{"formula": "monoclinic La4Sn5Ge2", "sg": "P2/m, no. 10", "xc": "Eliashberg theory (on r2SCAN's linear response, with PBEsol's spin-orbit correction)", "r2SCAN λ⟨ω²⟩ with spin-orbit correction where applied [meV²]": 63, "logarithmic average phonon frequency ω_log in r2SCAN, including any spin-orbit correction [meV]": 10.0}
{"formula": "hexagonal TaSi2", "xc": "Eliashberg theory (on r2SCAN's linear response, with PBEsol's spin-orbit correction)", "r2SCAN λ⟨ω²⟩ with spin-orbit correction where applied [meV²]": 338, "logarithmic average phonon frequency ω_log in r2SCAN, including any spin-orbit correction [meV]": 23.5}
{"formula": "cubic Co3NiSi8", "sg": "Pm-3m, no. 221", "xc": "r²SCAN", "r2SCAN λ⟨ω²⟩ with spin-orbit correction where applied [meV²]": 368, "logarithmic average phonon frequency ω_log in r2SCAN, including any spin-orbit correction [meV]": 28.7}
{"formula": "orthorhombic Hf3Se", "sg": "Cmcm, no. 63", "xc": "Eliashberg theory (on r2SCAN's linear response, with PBEsol's spin-orbit correction)", "r2SCAN λ⟨ω²⟩ with spin-orbit correction where applied [meV²]": 73, "logarithmic average phonon frequency ω_log in r2SCAN, including any spin-orbit correction [meV]": 10.9}
{"formula": "cubic FeSi", "sg": "Pm-3m, no. 221", "xc": "r²SCAN", "r2SCAN λ⟨ω²⟩ with spin-orbit correction where applied [meV²]": 35, "logarithmic average phonon frequency ω_log in r2SCAN, including any spin-orbit correction [meV]": 16.9}
{"formula": "orthorhombic V5B6", "sg": "Cmmm, no. 65", "xc": "r²SCAN", "r2SCAN λ⟨ω²⟩ with spin-orbit correction where applied [meV²]": 629, "logarithmic average phonon frequency ω_log in r2SCAN, including any spin-orbit correction [meV]": 43.2}
{"formula": "orthorhombic LaNi5Ge2", "sg": "Immm, no. 71", "xc": "r²SCAN", "r2SCAN λ⟨ω²⟩ with spin-orbit correction where applied [meV²]": 71, "logarithmic average phonon frequency ω_log in r2SCAN, including any spin-orbit correction [meV]": 12.3}
{"formula": "trigonal V2C", "sg": "P-3m1, no. 164", "xc": "r²SCAN", "r2SCAN λ⟨ω²⟩ with spin-orbit correction where applied [meV²]": 252, "logarithmic average phonon frequency ω_log in r2SCAN, including any spin-orbit correction [meV]": 25.8}
{"formula": "Ti3GaC2 MAX phase", "xc": "r²SCAN", "r2SCAN λ⟨ω²⟩ with spin-orbit correction where applied [meV²]": 376, "logarithmic average phonon frequency ω_log in r2SCAN, including any spin-orbit correction [meV]": 25.7}
{"formula": "WC-type VN", "sg": "P-6m2", "xc": "r²SCAN", "r2SCAN λ⟨ω²⟩ with spin-orbit correction where applied [meV²]": 163, "logarithmic average phonon frequency ω_log in r2SCAN, including any spin-orbit correction [meV]": 38.2}
{"formula": "cubic Co7NiSi16", "sg": "Fm-3m, no. 225", "xc": "r²SCAN", "r2SCAN λ⟨ω²⟩ with spin-orbit correction where applied [meV²]": 393, "logarithmic average phonon frequency ω_log in r2SCAN, including any spin-orbit correction [meV]": 28.4, "μ₀H_c(0 K) [mT]": 0}
{"formula": "orthorhombic Sc4ZrP5", "sg": "Immm, no. 71", "xc": "r²SCAN", "r2SCAN λ⟨ω²⟩ with spin-orbit correction where applied [meV²]": 195, "logarithmic average phonon frequency ω_log in r2SCAN, including any spin-orbit correction [meV]": 27.3}
{"formula": "tetragonal Nb3B2", "sg": "P4/mbm, no. 127", "xc": "r²SCAN", "r2SCAN λ⟨ω²⟩ with spin-orbit correction where applied [meV²]": 305, "logarithmic average phonon frequency ω_log in r2SCAN, including any spin-orbit correction [meV]": 32.1}
{"formula": "IrGe4", "sg": "P3121", "xc": "Eliashberg theory (on r2SCAN's linear response, with PBEsol's spin-orbit correction)", "r2SCAN λ⟨ω²⟩ with spin-orbit correction where applied [meV²]": 152, "logarithmic average phonon frequency ω_log in r2SCAN, including any spin-orbit correction [meV]": 15.3}